Simulation summary

compound  symmetry  case  functional  remark  result
silver zinc lead sulfide Ag2ZnPbS4  I-4  (001) biaxial strain, ε = -0.5%  r²SCAN+rVV10  -  average volume per atom 23.3 Å³ per atom
CaNiO2  Cmcm  -  MS1  doubtful: it includes the strain energy of another functional's geometry  formation enthalpy -2.01 eV per atom